Relaxed structures from a DFT study of these cases:
- an N vacancy with added H near the interface of h-BN on monolayer MoS2
- an N vacancy near the interface of h-BN on monolayer MoS2

They can include metastable forms and reference structures, such as a clean host or a free molecule. Learned potentials proposed many of the starting structures, and made any amorphous part.

A periodic cell (B126HMo26N126S52, net moment 1 μB), relaxed in r2SCAN+rVV10:
331
Lattice="11.4384 0 0 0 19.8119 0 0 0 16.3476" pbc="T T T"
S 1.716 0.57 1.526
S 10.074 1.332 1.528
S 6.994 2.097 1.532
S 3.916 2.858 1.533
S 0.837 3.618 1.533
S 9.192 4.383 1.537
S 6.113 5.145 1.54
S 3.038 5.906 1.537
S 11.395 6.669 1.537
S 8.313 7.431 1.542
S 5.236 8.19 1.54
S 2.157 8.952 1.535
S 10.515 9.715 1.536
S 7.435 10.474 1.535
S 4.355 11.235 1.532
S 1.274 12 1.53
S 9.635 12.761 1.529
S 6.557 13.522 1.528
S 3.474 14.286 1.526
S 0.395 15.049 1.524
S 8.758 15.811 1.524
S 5.678 16.574 1.524
S 2.595 17.336 1.524
S 10.955 18.097 1.523
S 7.877 18.86 1.525
S 4.797 19.623 1.526
Mo 11.395 0.06 3.078
Mo 8.316 0.823 3.08
Mo 5.236 1.585 3.082
Mo 2.157 2.346 3.082
Mo 10.515 3.108 3.085
Mo 7.434 3.872 3.089
Mo 4.355 4.634 3.089
Mo 1.278 5.396 3.088
Mo 9.635 6.16 3.091
Mo 6.554 6.922 3.094
Mo 3.477 7.684 3.09
Mo 0.398 8.447 3.088
Mo 8.755 9.209 3.09
Mo 5.675 9.969 3.088
Mo 2.596 10.732 3.085
Mo 10.955 11.495 3.084
Mo 7.876 12.255 3.083
Mo 4.795 13.017 3.081
Mo 1.715 13.781 3.079
Mo 10.076 14.542 3.078
Mo 6.998 15.304 3.078
Mo 3.916 16.067 3.077
Mo 0.836 16.828 3.076
Mo 9.197 17.589 3.076
Mo 6.118 18.351 3.077
Mo 3.036 19.112 3.078
S 1.716 0.565 4.632
S 10.075 1.326 4.633
S 6.994 2.09 4.636
S 3.915 2.851 4.636
S 0.838 3.613 4.637
S 9.194 4.378 4.641
S 6.113 5.141 4.644
S 3.037 5.904 4.641
S 11.398 6.669 4.641
S 8.315 7.432 4.645
S 5.234 8.193 4.644
S 2.157 8.957 4.64
S 10.517 9.72 4.639
S 7.435 10.479 4.64
S 4.354 11.241 4.637
S 1.274 12.005 4.634
S 9.636 12.766 4.634
S 6.556 13.527 4.633
S 3.474 14.29 4.631
S 0.395 15.052 4.631
S 8.758 15.812 4.63
S 5.677 16.575 4.63
S 2.595 17.336 4.63
S 10.955 18.095 4.63
S 7.877 18.857 4.631
S 4.796 19.618 4.631
B 4.907 0.132 7.947
N 6.269 0.606 7.949
N 3.817 1.078 7.947
N 3.816 7.681 7.948
B 4.088 9.098 7.945
N 0.549 10.511 7.95
N 10.354 15.229 7.949
B 10.627 16.644 7.933
N 0.551 17.115 7.939
N 9.536 17.587 7.933
B 0.823 18.53 7.936
B 9.81 19.002 7.934
B 7.358 19.473 7.95
N 11.172 19.475 7.94
N 8.72 0.135 7.952
B 2.455 0.605 7.951
B 0.005 1.077 7.975
B 8.993 1.548 7.984
N 1.366 1.55 7.983
B 6.542 2.019 7.958
N 10.354 2.022 8.018
B 4.088 2.491 7.952
N 7.904 2.493 8.002
B 1.637 2.963 8.003
N 5.452 2.965 7.961
N 2.999 3.436 7.986
B 10.627 3.434 8.049
B 8.177 3.905 8.029
B 5.722 4.377 7.973
B 3.269 4.85 7.978
N 7.086 4.851 8.027
B 0.82 5.321 8.039
N 4.633 5.322 7.97
N 2.181 5.794 8.007
B 7.357 6.265 8.004
B 4.904 6.737 7.953
B 2.453 7.209 7.97
N 6.268 7.209 7.979
B 0.003 7.68 8.004
N 1.364 8.152 7.979
B 8.992 8.154 7.997
B 6.54 8.627 7.959
N 10.352 8.623 7.993
N 7.902 9.096 7.976
B 1.638 9.569 7.952
N 5.451 9.569 7.958
N 3 10.04 7.958
B 10.626 10.041 7.952
B 8.175 10.515 7.963
B 5.724 10.987 7.985
N 9.536 10.983 7.954
B 3.274 11.457 7.986
N 7.085 11.456 7.993
B 0.823 11.928 7.955
N 4.635 11.928 8.021
N 2.185 12.399 7.993
B 9.809 12.401 7.953
B 7.358 12.873 8.008
N 11.171 12.87 7.952
B 4.907 13.344 8.047
N 8.719 13.343 7.985
B 2.457 13.814 8.011
B 0.006 14.286 7.955
N 1.368 14.756 7.987
B 8.992 14.758 7.974
B 6.541 15.23 8.037
B 4.09 15.7 8.041
N 7.902 15.701 8.002
B 1.64 16.171 7.975
N 5.452 16.172 8.048
N 3.001 16.643 8.009
B 8.175 17.115 7.965
B 5.724 17.586 7.998
B 3.273 18.057 7.975
N 7.085 18.059 7.974
N 4.635 18.53 7.979
N 2.184 19.002 7.951
N 0.549 3.908 8.057
N 9.537 4.379 8.078
B 9.81 5.792 8.06
N 11.169 6.265 8.061
N 8.718 6.737 8.053
N 6.269 13.814 8.055
N 3.818 14.285 8.059
N 4.915 0.126 11.243
B 8.729 0.12 11.241
N 2.464 0.599 11.247
B 6.276 0.589 11.239
N 0.014 1.072 11.247
B 3.825 1.064 11.242
B 1.377 1.54 11.246
N 9.003 1.54 11.236
N 6.55 2.01 11.231
B 10.365 2.01 11.243
N 4.099 2.484 11.236
B 7.913 2.467 11.228
B 5.457 2.94 11.228
N 1.65 2.96 11.246
B 3.011 3.426 11.242
N 10.636 3.432 11.246
B 0.564 3.901 11.243
N 8.186 3.896 11.238
N 5.734 4.368 11.239
B 9.556 4.367 11.243
N 3.289 4.847 11.244
N 0.838 5.319 11.237
B 4.639 5.314 11.244
B 2.198 5.792 11.238
N 9.827 5.791 11.239
B 11.2 6.266 11.229
N 4.916 6.736 11.24
N 2.467 7.207 11.233
N 0.019 7.679 11.232
B 3.817 7.688 11.229
B 1.381 8.156 11.235
N 9.008 8.151 11.24
N 6.549 8.623 11.242
B 10.38 8.631 11.23
N 4.099 9.095 11.233
B 7.916 9.102 11.246
N 1.65 9.566 11.241
B 5.452 9.579 11.232
B 3.008 10.044 11.24
N 10.639 10.038 11.239
B 0.563 10.514 11.242
N 8.185 10.504 11.248
N 5.732 10.981 11.24
B 9.549 10.983 11.246
N 3.282 11.453 11.246
B 7.094 11.455 11.246
N 0.831 11.924 11.249
B 4.641 11.929 11.245
B 2.192 12.399 11.249
B 11.18 12.867 11.25
N 4.915 13.338 11.25
B 5.459 16.165 11.25
N 10.634 16.637 11.25
B 0.557 17.108 11.25
N 8.184 17.108 11.249
N 5.732 17.58 11.249
B 9.545 17.578 11.248
B 7.094 18.048 11.247
N 3.281 18.053 11.249
N 0.83 18.524 11.249
B 4.642 18.52 11.247
B 2.191 18.993 11.248
N 9.818 18.995 11.246
N 7.367 19.465 11.243
B 11.18 19.465 11.247
B 7.086 4.78 11.277
B 8.795 6.755 11.277
B 6.232 7.248 11.282
N 9.818 12.392 11.25
N 7.367 12.863 11.251
B 8.728 13.338 11.251
N 2.464 13.81 11.251
B 6.277 13.81 11.25
N 0.013 14.28 11.251
B 3.825 14.282 11.251
N 9 14.75 11.251
B 1.374 14.753 11.251
N 6.55 15.222 11.251
B 10.362 15.223 11.251
N 4.098 15.695 11.251
B 7.911 15.693 11.25
N 1.646 16.167 11.251
B 3.008 16.637 11.25
N 7.371 6.261 11.525
H 7.38 6.257 12.566
N 0.558 3.9 14.445
N 6.279 13.806 14.446
N 3.828 14.277 14.442
N 8.73 0.127 14.542
B 2.465 0.596 14.542
B 0.015 1.068 14.518
N 3.827 1.069 14.549
N 1.376 1.542 14.509
B 9.004 1.539 14.519
N 10.364 2.013 14.482
N 7.913 2.485 14.52
B 1.647 2.954 14.493
N 3.009 3.428 14.518
B 10.638 3.424 14.462
B 8.189 3.894 14.529
N 9.546 4.37 14.464
B 3.278 4.841 14.54
B 0.83 5.312 14.469
N 2.191 5.786 14.501
B 9.822 5.782 14.497
N 11.178 6.257 14.462
N 8.727 6.727 14.546
B 2.462 7.2 14.542
B 0.013 7.672 14.513
N 1.374 8.143 14.525
N 10.362 8.615 14.534
N 3.01 10.032 14.547
B 5.734 10.979 14.531
B 3.283 11.449 14.517
N 7.095 11.448 14.521
B 0.833 11.92 14.545
N 4.645 11.919 14.484
N 2.195 12.39 14.507
B 7.367 12.866 14.497
N 11.181 12.862 14.548
B 4.917 13.336 14.455
N 8.729 13.335 14.517
B 2.467 13.806 14.489
B 0.016 14.278 14.544
N 1.378 14.748 14.514
B 9.001 14.751 14.525
B 6.551 15.222 14.463
N 10.364 15.221 14.55
B 4.1 15.692 14.459
N 7.912 15.693 14.496
B 1.65 16.163 14.524
N 5.461 16.164 14.451
N 3.011 16.635 14.49
B 8.184 17.107 14.53
B 5.733 17.578 14.499
B 3.283 18.049 14.522
N 7.095 18.051 14.521
N 4.644 18.522 14.517
N 2.194 18.994 14.544
B 7.368 19.464 14.546
B 4.916 0.124 14.55
N 6.279 0.598 14.551
B 6.551 2.01 14.557
B 4.097 2.482 14.555
N 5.461 2.956 14.564
B 5.729 4.367 14.589
N 7.096 4.843 14.572
N 4.642 5.314 14.582
B 7.368 6.256 14.647
B 4.91 6.728 14.613
N 6.279 7.2 14.628
N 3.825 7.672 14.582
B 9.003 8.149 14.567
B 6.55 8.623 14.61
B 4.098 9.09 14.578
N 7.912 9.088 14.58
B 1.648 9.561 14.55
N 5.461 9.561 14.576
B 10.636 10.034 14.559
N 0.559 10.503 14.55
B 8.185 10.509 14.562
N 9.546 10.976 14.557
B 9.819 12.393 14.55
B 10.636 16.636 14.563
N 0.56 17.107 14.559
N 9.546 17.579 14.561
B 0.832 18.521 14.559
B 9.819 18.993 14.558
N 11.181 19.467 14.552

A periodic cell (B126HMo26N126S52, charge -1), relaxed in r2SCAN+rVV10:
331
Lattice="11.4384 0 0 0 19.8119 0 0 0 16.3476" pbc="T T T"
S 4.118 0.272 1.52
S 1.036 1.037 1.524
S 9.396 1.802 1.531
S 6.321 2.563 1.533
S 3.238 3.323 1.534
S 0.154 4.086 1.542
S 5.442 5.606 1.545
S 2.356 6.366 1.542
S 4.56 8.645 1.539
S 1.476 9.405 1.537
S 9.836 10.164 1.539
S 6.758 10.927 1.532
S 3.677 11.691 1.525
S 0.598 12.453 1.524
S 8.957 13.216 1.522
S 5.876 13.981 1.518
S 2.798 14.744 1.515
S 11.159 15.508 1.515
S 8.078 16.272 1.515
S 4.997 17.033 1.514
S 1.918 17.796 1.514
S 10.277 18.562 1.517
S 7.199 19.323 1.519
S 8.519 4.847 1.552
S 10.713 7.124 1.553
S 7.64 7.883 1.552
Mo 10.716 0.523 3.079
Mo 7.638 1.284 3.083
Mo 4.558 2.046 3.085
Mo 1.477 2.809 3.09
Mo 9.836 3.572 3.099
Mo 6.76 4.333 3.101
Mo 3.679 5.096 3.097
Mo 0.598 5.858 3.103
Mo 8.958 6.619 3.11
Mo 5.879 7.381 3.103
Mo 2.799 8.143 3.095
Mo 11.156 8.903 3.1
Mo 8.077 9.664 3.099
Mo 4.997 10.428 3.087
Mo 1.918 11.19 3.084
Mo 10.277 11.951 3.084
Mo 7.196 12.714 3.079
Mo 4.116 13.477 3.074
Mo 1.039 14.238 3.073
Mo 9.398 15.001 3.072
Mo 6.316 15.763 3.07
Mo 3.237 16.524 3.069
Mo 0.159 17.287 3.07
Mo 8.517 18.049 3.071
Mo 5.437 18.809 3.072
Mo 2.357 19.571 3.075
S 4.117 0.26 4.632
S 1.037 1.024 4.636
S 9.396 1.785 4.643
S 6.319 2.546 4.645
S 3.239 3.312 4.646
S 1.482 9.417 4.648
S 6.753 10.942 4.644
S 3.676 11.704 4.637
S 0.601 12.465 4.635
S 8.956 13.227 4.634
S 5.873 13.989 4.63
S 2.798 14.749 4.627
S 11.159 15.511 4.627
S 8.076 16.272 4.626
S 4.995 17.031 4.626
S 1.918 17.791 4.627
S 10.277 18.553 4.628
S 7.197 19.312 4.631
S 0.159 4.076 4.653
S 8.518 4.837 4.662
S 5.439 5.603 4.656
S 2.361 6.368 4.654
S 10.719 7.129 4.662
S 7.636 7.891 4.662
S 4.557 8.657 4.651
S 9.838 10.178 4.651
B 9.206 1.404 7.945
N 8.116 2.345 7.943
B 8.389 3.763 7.94
N 9.751 4.231 7.929
N 7.298 4.704 7.937
B 10.022 5.65 7.938
B 7.574 6.121 7.936
N 11.386 6.119 7.94
N 8.934 6.592 7.898
N 6.482 7.064 7.928
B 0.218 7.534 7.941
N 1.581 8.007 7.942
B 9.206 8.004 7.94
B 6.757 8.477 7.943
N 10.569 8.479 7.932
B 4.305 8.949 7.945
N 8.117 8.952 7.944
B 1.852 9.421 7.945
N 5.666 9.423 7.947
N 3.215 9.894 7.936
B 3.487 11.308 7.95
B 2.668 13.666 7.948
N 4.031 14.138 7.943
B 4.303 15.553 7.937
B 1.851 16.025 7.935
N 3.213 16.497 7.917
N 0.761 16.968 7.941
B 5.937 17.44 7.95
B 3.486 17.913 7.939
B 1.035 18.385 7.949
N 4.848 18.384 7.945
B 10.022 18.856 7.948
B 7.571 19.328 7.949
N 8.933 19.798 7.938
B 2.67 0.461 8
N 6.481 0.459 7.964
B 0.219 0.932 7.978
N 4.031 0.932 8.014
N 1.581 1.403 8.015
B 6.754 1.876 7.973
N 10.568 1.874 7.959
B 4.303 2.348 8.033
B 1.853 2.82 8.033
N 5.664 2.818 8.006
B 10.84 3.291 7.97
N 0.764 3.76 8.004
B 5.939 4.234 7.988
B 3.487 4.705 8.027
B 1.035 5.177 7.99
N 4.848 5.176 7.999
N 2.398 5.647 8.003
B 5.122 6.591 7.965
B 2.67 7.062 7.969
N 4.031 7.535 7.953
B 10.839 9.892 7.971
N 0.763 10.366 7.959
B 8.389 10.363 7.995
B 5.939 10.836 7.978
N 9.751 10.838 8.007
N 7.3 11.309 8.012
B 1.034 11.779 7.976
N 4.849 11.78 7.966
B 10.022 12.25 8.033
N 2.396 12.252 7.952
B 7.572 12.722 8.035
N 11.383 12.724 8.011
B 5.121 13.194 7.976
N 6.482 13.666 8.013
B 0.216 14.137 7.994
N 1.578 14.61 7.95
B 9.204 14.608 8.033
B 6.754 15.08 7.998
N 10.566 15.081 8.009
N 8.115 15.552 8.013
N 5.665 16.024 7.954
B 10.838 16.496 7.972
B 8.387 16.967 7.977
N 9.749 17.439 7.963
N 7.299 17.911 7.953
N 2.397 18.857 7.956
N 11.384 19.327 7.953
B 5.12 19.801 7.976
N 3.214 3.289 8.052
N 8.933 13.195 8.055
N 10.039 5.632 11.129
N 7.547 6.112 11.127
N 9.21 8.032 11.127
N 2.672 0.456 11.244
B 6.486 0.465 11.245
N 0.221 0.927 11.236
B 4.033 0.932 11.243
B 1.582 1.402 11.236
N 9.208 1.403 11.237
N 6.756 1.875 11.237
B 10.57 1.877 11.217
N 4.303 2.342 11.236
B 8.12 2.36 11.232
N 1.855 2.812 11.226
B 5.665 2.821 11.218
B 3.214 3.288 11.227
N 10.845 3.281 11.177
B 0.764 3.76 11.193
N 8.389 3.763 11.213
N 5.93 4.227 11.178
B 9.759 4.248 11.165
N 3.484 4.7 11.219
B 7.296 4.723 11.164
N 1.041 5.17 11.178
B 4.846 5.175 11.192
B 2.393 5.645 11.211
B 11.37 6.108 11.166
N 5.109 6.59 11.178
B 6.488 7.047 11.165
N 2.664 7.062 11.23
N 0.214 7.535 11.216
B 4.027 7.531 11.219
B 1.567 8.002 11.232
N 6.756 8.477 11.215
B 10.549 8.479 11.165
N 4.303 8.949 11.241
B 8.132 8.945 11.165
N 1.852 9.422 11.238
B 5.673 9.412 11.235
B 3.214 9.889 11.245
N 10.844 9.905 11.177
B 0.762 10.366 11.219
N 8.39 10.377 11.178
N 5.939 10.838 11.239
B 9.752 10.839 11.192
N 3.488 11.309 11.249
B 7.303 11.309 11.219
N 1.039 11.785 11.237
B 4.852 11.777 11.246
B 2.4 12.251 11.246
N 10.026 12.26 11.226
N 7.574 12.73 11.236
B 11.387 12.726 11.235
N 5.123 13.197 11.246
B 8.936 13.198 11.235
N 2.673 13.67 11.246
B 6.485 13.668 11.244
N 0.222 14.143 11.243
B 4.035 14.139 11.246
B 1.584 14.612 11.245
N 9.209 14.616 11.243
N 6.757 15.086 11.246
B 10.571 15.085 11.244
N 4.307 15.555 11.245
B 8.119 15.557 11.245
N 1.856 16.027 11.245
B 5.669 16.028 11.246
B 3.218 16.498 11.245
N 10.843 16.5 11.245
B 0.767 16.97 11.245
N 8.392 16.972 11.246
N 5.941 17.442 11.246
B 9.753 17.444 11.245
N 3.49 17.912 11.245
B 7.303 17.917 11.247
N 1.039 18.384 11.245
B 4.852 18.387 11.246
B 2.4 18.856 11.245
N 10.025 18.857 11.245
N 7.575 19.329 11.248
B 11.387 19.329 11.243
N 5.124 19.799 11.245
B 8.936 19.806 11.245
B 8.932 6.592 11.557
H 8.931 6.594 12.775
B 4.309 2.353 14.448
N 3.218 3.293 14.429
N 8.937 13.192 14.429
B 9.209 14.606 14.45
B 2.674 0.464 14.477
N 6.486 0.462 14.519
B 0.222 0.936 14.505
N 4.036 0.935 14.463
N 1.584 1.406 14.464
B 6.759 1.88 14.525
N 10.571 1.879 14.538
B 1.856 2.824 14.455
N 5.671 2.824 14.489
N 0.766 3.764 14.515
B 3.491 4.709 14.464
N 4.854 5.179 14.518
N 2.399 5.649 14.494
B 2.674 7.063 14.53
N 4.038 7.534 14.545
N 3.219 9.892 14.547
N 0.765 10.362 14.537
B 5.944 10.832 14.522
N 9.755 10.833 14.514
B 3.491 11.306 14.531
N 7.306 11.303 14.488
B 1.037 11.776 14.507
N 4.854 11.778 14.517
N 2.4 12.25 14.527
B 10.026 12.246 14.459
B 7.577 12.717 14.451
N 11.387 12.721 14.472
B 5.126 13.192 14.505
B 2.672 13.664 14.532
N 6.487 13.663 14.468
B 0.22 14.136 14.487
N 4.035 14.136 14.538
N 1.582 14.609 14.531
B 6.759 15.078 14.486
N 10.57 15.081 14.474
B 4.307 15.552 14.546
N 8.12 15.551 14.471
B 1.855 16.025 14.547
N 5.67 16.024 14.53
B 10.842 16.496 14.511
N 0.766 16.97 14.541
B 8.392 16.967 14.508
B 5.941 17.441 14.534
N 9.753 17.44 14.52
B 3.49 17.915 14.543
N 7.303 17.912 14.532
B 1.039 18.387 14.53
N 4.852 18.386 14.536
N 2.401 18.859 14.523
B 10.026 18.858 14.534
B 7.575 19.33 14.536
N 11.388 19.33 14.526
B 5.124 19.804 14.504
N 8.937 19.801 14.547
B 9.209 1.407 14.555
N 8.12 2.35 14.577
B 10.842 3.297 14.575
B 5.946 4.24 14.553
B 1.035 5.18 14.552
B 5.13 6.592 14.577
N 1.583 8.005 14.574
B 4.31 8.948 14.555
B 1.856 9.419 14.552
N 5.672 9.419 14.574
B 10.841 9.887 14.573
B 8.395 10.357 14.551
N 3.218 16.497 14.566
B 8.393 3.767 14.655
N 9.755 4.237 14.699
N 7.304 4.709 14.689
N 11.386 6.119 14.685
N 6.489 7.062 14.698
B 0.221 7.533 14.651
B 6.762 8.476 14.652
N 10.57 8.476 14.694
N 8.124 8.947 14.684
B 10.023 5.654 14.8
B 7.583 6.123 14.801
B 9.209 7.999 14.798
N 8.938 6.592 15.008

A periodic cell (B126HMo26N126S52, charge -1), relaxed in r2SCAN+rVV10:
331
Lattice="11.4384 0 0 0 19.8119 0 0 0 16.3476" pbc="T T T"
S 5 0.281 1.53
S 1.925 1.041 1.531
S 10.28 1.802 1.532
S 7.196 2.566 1.541
S 1.046 4.085 1.544
S 9.398 4.845 1.542
S 0.164 7.124 1.54
S 8.518 7.884 1.538
S 5.439 8.643 1.541
S 2.362 9.405 1.534
S 10.719 10.17 1.526
S 7.64 10.931 1.525
S 4.561 11.694 1.523
S 1.479 12.459 1.519
S 9.839 13.222 1.516
S 6.762 13.986 1.516
S 3.681 14.75 1.515
S 0.6 15.512 1.513
S 8.96 16.275 1.514
S 5.881 17.04 1.516
S 2.802 17.802 1.518
S 11.16 18.562 1.519
S 8.078 19.328 1.523
S 4.123 3.327 1.55
S 6.317 5.605 1.553
S 3.244 6.363 1.553
Mo 0.162 0.524 3.083
Mo 8.519 1.288 3.088
Mo 5.44 2.051 3.097
Mo 2.363 2.812 3.099
Mo 10.721 3.574 3.096
Mo 7.639 4.337 3.103
Mo 4.561 5.098 3.11
Mo 1.484 5.86 3.103
Mo 9.841 6.622 3.096
Mo 6.76 7.382 3.102
Mo 3.68 8.143 3.1
Mo 0.601 8.907 3.089
Mo 8.96 9.668 3.085
Mo 5.88 10.429 3.086
Mo 2.799 11.193 3.081
Mo 11.158 11.955 3.075
Mo 8.081 12.717 3.074
Mo 5.001 13.479 3.073
Mo 1.919 14.242 3.07
Mo 10.279 15.003 3.069
Mo 7.201 15.765 3.07
Mo 4.121 16.527 3.071
Mo 1.04 17.288 3.071
Mo 9.399 18.05 3.073
Mo 6.32 18.814 3.078
Mo 3.241 19.575 3.081
S 4.999 0.263 4.64
S 1.922 1.024 4.643
S 10.281 1.789 4.644
S 8.524 7.896 4.65
S 2.357 9.421 4.646
S 10.718 10.183 4.638
S 7.643 10.943 4.637
S 4.559 11.706 4.635
S 1.477 12.468 4.631
S 9.839 13.228 4.628
S 6.762 13.99 4.627
S 3.679 14.751 4.626
S 0.599 15.511 4.626
S 8.96 16.271 4.626
S 5.881 17.033 4.628
S 2.8 17.792 4.629
S 11.159 18.551 4.631
S 8.079 19.314 4.635
S 7.2 2.554 4.652
S 4.121 3.315 4.66
S 1.043 4.08 4.655
S 9.403 4.846 4.654
S 6.322 5.607 4.663
S 3.241 6.37 4.663
S 0.161 7.136 4.652
S 5.441 8.657 4.652
N 3.76 0.935 7.942
B 4.033 2.353 7.943
N 5.396 2.821 7.933
N 2.943 3.293 7.944
B 5.666 4.239 7.941
B 3.218 4.71 7.941
N 7.031 4.708 7.945
N 4.578 5.181 7.898
N 2.126 5.653 7.933
B 7.301 6.123 7.943
B 4.85 6.594 7.933
N 8.664 6.596 7.947
B 2.401 7.066 7.939
N 6.213 7.068 7.924
N 3.761 7.541 7.931
B 11.387 7.538 7.948
N 1.31 8.012 7.942
B 8.935 8.01 7.945
N 10.297 8.483 7.937
B 10.57 9.897 7.948
N 11.114 12.727 7.947
B 11.386 14.142 7.941
B 8.934 14.614 7.939
N 10.296 15.086 7.918
N 7.844 15.558 7.945
B 10.569 16.502 7.932
N 0.492 16.974 7.938
B 8.118 16.974 7.944
B 5.666 17.445 7.95
N 9.48 17.446 7.944
B 3.215 17.917 7.948
N 7.029 17.917 7.947
N 4.577 18.388 7.937
B 4.85 19.805 7.942
B 2.398 0.466 7.97
N 6.213 0.463 7.954
B 11.387 0.938 8.027
N 1.309 1.407 8.005
B 8.936 1.409 8.028
B 6.484 1.881 7.969
N 7.847 2.35 8.005
B 1.583 2.824 7.994
B 10.57 3.295 8.035
N 0.492 3.766 8.009
B 8.118 3.767 7.997
N 9.481 4.237 8.014
B 0.767 5.181 7.975
B 9.753 5.652 7.98
N 11.114 6.124 7.964
B 6.483 8.481 7.961
B 4.034 8.953 7.982
N 7.846 8.956 7.953
B 1.583 9.425 7.971
N 5.395 9.427 7.994
N 2.944 9.899 8.001
N 0.493 10.37 7.963
B 8.117 10.369 7.973
B 5.666 10.839 8.028
N 9.479 10.842 7.952
B 3.216 11.311 8.031
N 7.028 11.313 8.011
B 0.766 11.783 7.977
N 2.127 12.256 8.015
B 9.751 12.255 7.952
B 7.299 12.727 8
B 4.849 13.198 8.041
N 8.661 13.2 7.958
B 2.399 13.669 8.004
N 6.21 13.671 8.019
N 3.76 14.142 8.024
N 1.31 14.613 7.959
B 6.482 15.085 7.981
B 4.032 15.556 7.986
B 1.582 16.029 7.951
N 5.394 16.029 7.973
N 2.943 16.5 7.958
B 0.764 18.39 7.966
N 2.126 18.86 7.958
B 9.752 18.863 7.986
B 7.302 19.334 7.969
N 11.114 19.333 8
N 8.664 19.804 8.003
N 10.297 1.879 8.051
N 4.577 11.784 8.055
N 5.682 4.219 11.13
N 3.19 4.699 11.131
N 4.852 6.619 11.122
N 2.399 0.461 11.237
B 6.213 0.464 11.216
B 3.763 0.947 11.233
N 11.385 0.929 11.235
B 1.308 1.408 11.219
N 8.936 1.399 11.225
N 6.488 1.867 11.177
B 10.295 1.875 11.227
B 7.845 2.347 11.192
N 4.032 2.35 11.215
N 1.573 2.814 11.181
B 5.402 2.835 11.165
B 2.939 3.309 11.168
N 10.565 3.287 11.22
B 0.489 3.762 11.194
N 8.122 3.757 11.178
B 9.475 4.232 11.211
B 7.012 4.695 11.166
N 0.752 5.176 11.181
B 2.131 5.634 11.168
N 9.746 5.649 11.231
N 7.295 6.121 11.214
B 11.108 6.117 11.22
B 8.648 6.588 11.232
N 2.399 7.064 11.214
B 6.192 7.067 11.162
B 3.775 7.532 11.162
N 11.384 7.536 11.242
B 1.316 7.999 11.235
N 8.933 8.009 11.238
N 6.487 8.492 11.175
B 10.295 8.475 11.246
N 4.032 8.964 11.175
B 7.843 8.952 11.218
N 1.582 9.425 11.238
B 5.395 9.426 11.19
B 2.946 9.896 11.218
N 10.569 9.896 11.249
B 0.494 10.363 11.246
N 8.12 10.372 11.237
N 5.669 10.847 11.225
B 9.481 10.838 11.246
N 3.216 11.316 11.236
B 7.03 11.313 11.235
N 0.766 11.784 11.246
B 4.579 11.785 11.235
B 2.128 12.255 11.244
N 9.754 12.256 11.247
N 7.303 12.73 11.244
B 11.116 12.725 11.247
N 4.851 13.202 11.244
B 8.665 13.198 11.245
N 2.4 13.672 11.246
B 6.213 13.672 11.244
B 3.762 14.144 11.246
N 11.388 14.142 11.245
B 1.312 14.615 11.246
N 8.938 14.614 11.245
N 6.486 15.087 11.245
B 10.299 15.085 11.245
N 4.034 15.559 11.246
B 7.848 15.557 11.245
N 1.584 16.029 11.246
B 5.396 16.031 11.245
B 2.946 16.503 11.247
N 10.572 16.499 11.244
B 0.495 16.973 11.245
N 8.12 16.97 11.244
N 5.668 17.444 11.244
B 9.482 17.443 11.244
N 3.217 17.916 11.247
B 7.03 17.916 11.242
N 0.767 18.386 11.244
B 4.579 18.392 11.244
B 2.129 18.864 11.244
N 9.754 18.855 11.242
N 7.303 19.326 11.234
B 11.115 19.33 11.242
N 4.85 19.802 11.236
B 8.663 19.801 11.234
B 4.575 5.181 11.557
H 4.578 5.188 12.775
N 10.294 1.872 14.428
N 4.576 11.771 14.431
B 4.847 13.185 14.444
B 2.397 0.459 14.525
N 6.209 0.457 14.539
B 11.385 0.931 14.45
N 1.309 1.402 14.487
B 8.932 1.402 14.456
N 7.842 2.343 14.511
B 1.584 2.818 14.546
B 10.567 3.288 14.456
N 0.492 3.757 14.508
B 8.111 3.759 14.545
N 9.475 4.228 14.484
B 9.75 5.641 14.522
N 11.114 6.112 14.537
N 10.295 8.47 14.548
N 7.841 8.941 14.544
B 1.582 9.411 14.53
N 5.392 9.412 14.528
N 2.944 9.882 14.499
B 10.567 9.884 14.534
N 0.492 10.356 14.521
B 8.114 10.355 14.511
B 5.664 10.825 14.466
N 9.476 10.829 14.528
B 3.215 11.296 14.455
N 7.025 11.3 14.473
B 0.764 11.77 14.506
N 2.126 12.242 14.468
B 9.749 12.243 14.53
B 7.297 12.714 14.483
N 11.112 12.715 14.535
N 8.659 13.188 14.525
B 2.397 13.657 14.48
N 6.208 13.659 14.466
N 3.758 14.13 14.462
B 11.384 14.131 14.543
N 1.308 14.602 14.525
B 8.931 14.603 14.544
B 6.48 15.074 14.503
B 4.03 15.546 14.499
N 7.842 15.548 14.537
B 1.579 16.019 14.533
N 5.391 16.019 14.512
N 2.941 16.491 14.527
B 10.566 16.493 14.548
N 0.49 16.964 14.542
B 8.115 16.965 14.533
B 5.664 17.436 14.531
N 9.478 17.438 14.532
B 3.213 17.908 14.535
N 7.026 17.909 14.529
B 0.762 18.382 14.51
N 4.575 18.38 14.545
N 2.124 18.853 14.523
B 9.75 18.855 14.486
B 7.298 19.327 14.509
N 11.112 19.326 14.472
N 8.661 19.797 14.471
N 3.758 0.928 14.575
B 6.48 1.876 14.572
B 4.031 2.345 14.649
B 0.768 5.17 14.569
N 8.659 6.583 14.57
B 11.386 7.526 14.554
N 1.31 7.998 14.58
B 8.932 7.997 14.553
B 6.479 8.465 14.583
B 4.032 8.935 14.564
N 10.294 15.076 14.565
B 4.847 19.798 14.554
N 5.393 2.815 14.692
N 2.941 3.288 14.681
N 7.024 4.697 14.68
N 2.127 5.64 14.695
B 7.297 6.111 14.65
B 2.4 7.054 14.658
N 6.208 7.054 14.703
N 3.762 7.526 14.697
B 5.66 4.232 14.796
B 3.221 4.701 14.797
B 4.847 6.577 14.805
N 4.576 5.169 15.008
